amorphous In-Zn oxide (In:Zn = 1:5), Zn atom (bonded to 4 O; 3.95 Å from the defect) at an O vacancy holding one H (charge +1; as H on metal; the missing O was bonded to 2 In and 2 Zn; nearest metals Zn at 2.0 Å, Zn at 2.0 Å, In at 2.2 Å, In at 2.9 Å and Zn at 3.2 Å) | r2SCAN meta-GGA (remark: such values missed their lab check; a learned potential made the glass) | quadrupole coupling C_Q of ⁶⁷Zn 24.8 MHz | field-gradient asymmetry η 0.17
amorphous Ga-Zn oxide (Ga:Zn = 1:5), Zn atom (bonded to 4 O; 3.71 Å from the defect) at an O vacancy (charge 0; the missing O was bonded to 2 Ga and 1 Zn; nearest metals Ga at 1.3 Å, Ga at 1.5 Å, Zn at 2.6 Å, Zn at 3.1 Å and Zn at 3.1 Å) | LAK on r2SCAN geometries (remark: such values missed their lab check; a learned potential made the glass) | quadrupole coupling C_Q of ⁶⁷Zn 23.2 MHz
amorphous Ga-Zn oxide (Ga:Zn = 2:1), Zn atom (bonded to 4 O; to 5 O without the defect; 2.32 Å from the defect) at an O vacancy (charge +2; the missing O was bonded to 2 Ga and 1 Zn; nearest metals Ga at 1.8 Å, Zn at 2.3 Å, Ga at 2.4 Å, Ga at 3.1 Å and Ga at 3.1 Å) | LAK on r2SCAN geometries (remark: such values missed their lab check; a learned potential made the glass) | quadrupole coupling C_Q of ⁶⁷Zn 19.2 MHz
amorphous InGaZnO_x (In/Ga/Zn molar ratio 1/3/6), Zn atom (bonded to 4 O; to 5 O without the defect; 2.08 Å from the defect) at an O vacancy (charge 0; the missing O was bonded to 1 In, 1 Ga and 2 Zn; nearest metals In at 1.6 Å, Ga at 1.9 Å, Zn at 2.1 Å, Zn at 2.1 Å and Zn at 3.5 Å) | LAK on r2SCAN geometries (remark: such values missed their lab check; a learned potential made the glass) | quadrupole coupling C_Q of ⁶⁷Zn -17.9 MHz
amorphous Ga-Zn oxide (Ga:Zn = 1:1), Zn atom (bonded to 4 O; 2.61 Å from the defect) at interstitial H (charge -1; as a hydroxyl; nearest metals Zn at 2.3 Å, Zn at 2.5 Å, Zn at 2.6 Å, Zn at 2.6 Å and Ga at 2.8 Å) | r2SCAN meta-GGA (remark: such values missed their lab check; a learned potential made the glass; metals trap two of the electrons; the sign means little, as η is near 1) | quadrupole coupling C_Q of ⁶⁷Zn 26.8 MHz | field-gradient asymmetry η 0.92
a-InZnO (In:Zn = 1:3), Zn atom (bonded to 4 O; 1.95 Å from the defect) at an O vacancy (charge +2; the missing O was bonded to 4 Zn; nearest metals Zn at 1.9 Å, Zn at 2.1 Å, Zn at 2.4 Å, Zn at 2.9 Å and Zn at 2.9 Å) | r2SCAN meta-GGA (remark: such values missed their lab check; a learned potential made the glass; the sign means little, as η is near 1) | quadrupole coupling C_Q of ⁶⁷Zn 20.3 MHz | field-gradient asymmetry η 0.99
amorphous Ga-Zn oxide (Ga:Zn = 5:1), Zn atom (bonded to 4 O; 2.87 Å from the defect) at interstitial H (charge +1; as a hydroxyl; nearest metals Ga at 2.4 Å, Ga at 2.4 Å, Ga at 2.8 Å, Zn at 2.9 Å and Ga at 3.0 Å) | LAK on r2SCAN geometries (remark: such values missed their lab check; a learned potential made the glass; the sign means little, as η is near 1) | quadrupole coupling C_Q of ⁶⁷Zn 16.6 MHz
amorphous InGaZnO_x (In/Ga/Zn molar ratio 2/1/3), Zn atom (bonded to 3 O; 3.63 Å from the defect) at interstitial H (charge +1; as a hydroxyl; nearest metals Ga at 2.4 Å, In at 2.5 Å, Zn at 2.6 Å, Zn at 2.7 Å and In at 3.2 Å) | LAK on r2SCAN geometries (remark: such values missed their lab check; a learned potential made the glass; includes a lasting rearrangement of the glass) | quadrupole coupling C_Q of ⁶⁷Zn 51.6 MHz
amorphous InGaZnO_x (In/Ga/Zn molar ratio 1/1/2), Zn atom (bonded to 4 O; 2.71 Å from the defect) at interstitial H (charge -1; as a hydroxyl; nearest metals Zn at 2.4 Å, Zn at 2.5 Å, Zn at 2.6 Å, Zn at 2.7 Å and In at 2.8 Å) | r2SCAN meta-GGA (remark: such values missed their lab check; a learned potential made the glass; it may ionize in a larger cell; metals trap two of the electrons, and in HSE06 such forms are almost never as stable as charge +1) | quadrupole coupling C_Q of ⁶⁷Zn 7.8 MHz | field-gradient asymmetry η 0.60
amorphous In-Zn oxide (In:Zn = 1:2), Zn atom (bonded to 4 O; 2.88 Å from the defect) at an O vacancy holding one H (charge -1; as H on metal; the missing O was bonded to 2 In and 2 Zn; nearest metals Zn at 1.9 Å, In at 2.1 Å, Zn at 2.4 Å, In at 2.5 Å and Zn at 2.9 Å) | r2SCAN meta-GGA (remark: such values missed their lab check; a learned potential made the glass; it may ionize in a larger cell; metals trap two of the electrons, and in HSE06 such forms are almost never as stable as charge +1; includes a lasting rearrangement of the glass) | quadrupole coupling C_Q of ⁶⁷Zn 20.8 MHz | field-gradient asymmetry η 0.35
amorphous InGaZnO_x (In/Ga/Zn molar ratio 3/2/1), Zn atom (bonded to 4 O; to 5 O without the defect; 1.94 Å from the defect) at an O vacancy (charge 0; the missing O was bonded to 3 In and 1 Zn; nearest metals In at 1.9 Å, Zn at 1.9 Å, In at 2.1 Å, In at 3.2 Å and Zn at 3.5 Å) | r2SCAN meta-GGA (remark: such values missed their lab check; a learned potential made the glass; it may ionize in a larger cell) | quadrupole coupling C_Q of ⁶⁷Zn 20.0 MHz | field-gradient asymmetry η 0.89
amorphous InGaZnO_x (In/Ga/Zn molar ratio 10/1/1), Zn atom (neighbours O at 1.91, 2.02 and 2.03 Å; H at 1.54 Å; nearest metal Ga at 3.04 Å; 1.54 Å from the defect) at an O vacancy with one H 3.3 Å away (charge -1; as H on metal; the missing O was bonded to 2 Ga and 1 Zn; the metals nearest to the vacant site are Ga at 1.6 Å, In at 2.0 Å, Ga at 2.2 Å, Zn at 3.3 Å and In at 3.7 Å) | LAK on r2SCAN geometries (remark: such values missed their lab check; a learned potential made the glass; it may ionize in a larger cell; metals trap two of the electrons, and in HSE06 such forms are almost never as stable as charge +1; includes a lasting rearrangement of the glass) | quadrupole coupling C_Q of ⁶⁷Zn 29.1 MHz | field-gradient asymmetry η 0.51